Simulation summary

Ag5Au5Sn2 (space group C2/m, monoclinic) was studied in r²SCAN, where its resistivity times mean free path along worst axis equals 14.2 ×10⁻¹⁶ Ω m². Within r²SCAN, NaCeSn (space group P63/mmc, hexagonal) is found to have a resistivity times mean free path along worst axis of 167 ×10⁻¹⁶ Ω m². Within r²SCAN+rVV10, Cr2TaSe6 (space group C2/m) is found to have a resistivity times mean free path along worst axis of 109 ×10⁻¹⁶ Ω m² and a spin polarisation of current of 4 %. Y8Mg2In (space group C2/m, monoclinic) was studied in r²SCAN, where its resistivity times mean free path along worst axis equals 50.6 ×10⁻¹⁶ Ω m² and its spin polarisation of current equals 4 %. Zr2Cr3Si (space group Cmcm, orthorhombic) was studied in r²SCAN, where its resistivity times mean free path along worst axis equals 42.4 ×10⁻¹⁶ Ω m² and its spin polarisation of current equals 7 %. Th7Co3 (space group P63mc, hexagonal) was studied in r²SCAN, where its resistivity times mean free path along worst axis equals 27.3 ×10⁻¹⁶ Ω m². Y2Cu2Al (space group P4/mbm, tetragonal) was studied in r²SCAN, where its resistivity times mean free path along worst axis equals 16.4 ×10⁻¹⁶ Ω m². Within r²SCAN, CoAl2 (space group I4/mmm) is found to have a resistivity times mean free path along worst axis of 40.9 ×10⁻¹⁶ Ω m² and a spin polarisation of current of 99 %. Within r²SCAN, VMo2Rh9 (space group P4/mmm) is found to have a resistivity times mean free path along worst axis of 9.97 ×10⁻¹⁶ Ω m². Within r²SCAN, Ti3NbB4 (space group Pm, monoclinic) is found to have a resistivity times mean free path along worst axis of 22.3 ×10⁻¹⁶ Ω m². Within r²SCAN, Y2Ag7 (space group Cmcm, orthorhombic) is found to have a resistivity times mean free path along worst axis of 23.2 ×10⁻¹⁶ Ω m². Au7In3 (space group P-1) was studied in r²SCAN, where its resistivity times mean free path along worst axis equals 13.6 ×10⁻¹⁶ Ω m². La2ScAs2 (space group P4/mbm) was studied in r²SCAN+rVV10, where its resistivity times mean free path along worst axis equals 24.8 ×10⁻¹⁶ Ω m² and its spin polarisation of current equals 20 %. Mg2In5Ga2 (space group P-1, triclinic) was studied in r²SCAN, where its resistivity times mean free path along worst axis equals 13.8 ×10⁻¹⁶ Ω m². Mo3Ni2Pt4 (space group C2/m, monoclinic) was studied in r²SCAN, where its resistivity times mean free path along worst axis equals 15.3 ×10⁻¹⁶ Ω m². Within r²SCAN, Ba2Rh5Si4 (space group Fmmm, orthorhombic) is found to have a resistivity times mean free path along worst axis of 37.2 ×10⁻¹⁶ Ω m². Zr2Nb2Rh (space group I4/mmm, tetragonal) was studied in r²SCAN, where its resistivity times mean free path along worst axis equals 21.7 ×10⁻¹⁶ Ω m². Within r²SCAN, ordered Ba0.5Sr0.5Au5 (space group Pmmm, orthorhombic) is found to have a resistivity times mean free path along worst axis of 20.4 ×10⁻¹⁶ Ω m². Dy5Ga3 (space group I4/mcm, tetragonal) was studied in r²SCAN, where its resistivity times mean free path along worst axis equals 51.6 ×10⁻¹⁶ Ω m² and its spin polarisation of current equals -13 %. Within r²SCAN, Y3Os8B6 (space group Fmmm, orthorhombic) is found to have a resistivity times mean free path along worst axis of 18.4 ×10⁻¹⁶ Ω m². ScNb4S8 (space group P63/mmc, hexagonal) was studied in r²SCAN, where its resistivity times mean free path along worst axis equals 151 ×10⁻¹⁶ Ω m². Sr6Zn2Al (space group Immm) was studied in r²SCAN, where its resistivity times mean free path along worst axis equals 45.5 ×10⁻¹⁶ Ω m² and its spin polarisation of current equals 3 %. Within r²SCAN, La3Al2Ge2 (space group C2/m, monoclinic) is found to have a resistivity times mean free path along worst axis of 31.0 ×10⁻¹⁶ Ω m². La2Ru5Ga9 (space group I4/mmm, tetragonal) was studied in r²SCAN, where its resistivity times mean free path along worst axis equals 50.6 ×10⁻¹⁶ Ω m².